DFT results

Mg2GaAl3O8 in R3m, N substituting for O (next to 3 Al and 1 Mg), 1 in 32 by vdW-DF2 (remark: doubtful: it includes the strain energy of another functional's geometry) => substitution energy E_sub 6.22 eV
GaAlAu2S4 in I222 by revTPSS => harmonic mean of the directional hole effective masses 0.280 m₀
AlGa2AsTe3 in Cm, (010) surface, 10.2 Å film by hybrid DFT (HSE06) => surface energy γ 0.36 J/m2
Pt5Co4Fe in Pmmm by MACE-MPA-0 (machine-learned potential) => ΔH_f -0.12 eV atom⁻¹
Bi3In3SeS7 in Cm by DFT-PBEsol => ΔH_f -0.39 eV atom⁻¹
Fe6Ta2B in Fm-3m, neutral Ta-on-Fe antisite, 36-atom cell by DFT-PBEsol => maximum atomic displacement in the host lattice 0.214 angstrom
Ba2BiTaO6 in R-3, Ru substituting for Ta, 1 in 4 by DFT (r2SCAN) => total spin magnetic moment of the cell 3 μB, largest local magnetic moment (spin contribution) 1.841 μB
BiTa3K4O12 in Im-3m, neutral O vacancy (next to 2 Ta), 40-atom cell by DFT (r2SCAN) (remark: doubtful: the cell's symmetry or starting geometry may have kept it from a lower structure) => mean radial shift ⟨Δr⟩ of the defect's first neighbours (negative if inward) 0.132 angstrom, maximum atomic displacement in the host lattice 0.514 angstrom
Co2Ni7 in P-31m by DFT (r2SCAN) => ΔH_f -0.01 eV atom⁻¹
MoWS3Te in R3m, neutral Te-on-Mo antisite, 54-atom cell by DD-r2SCANH (remark: doubtful: the moment doesn't fit the electron count, so bands are partly filled on this k-mesh) => calculated energy of the lowest unoccupied state relative to the highest occupied state 0.000 eV, total spin magnetic moment of the cell 1 μB, largest local magnetic moment (spin contribution) 0.164 μB
NiSiP2 in P3m1, (11-20) surface, 8.6 Å film by PET-OMat-S (machine-learned potential) => surface energy γ 0.83 J/m2
Mo3GeSi5 in Imm2, (110) surface, 12.2 Å film by DFT (LDA) => electron work function 4.75 eV